First-principles data

According to r2SCAN+rVV10 shifted to the HSE06 gap, C16H14F6N4O6S2Te2 [P-1] has a direct absorption at 589 nm of 2.1 per μm.
According to DFT (r2SCAN), rhombohedral BiAlO3 [R3c] has a thermal expansion at 300 K (a) of 7.5 ppm/K, a thermal expansion at 300 K (b) of 7.5 ppm/K and a thermal expansion at 300 K (c) of 7.8 ppm/K.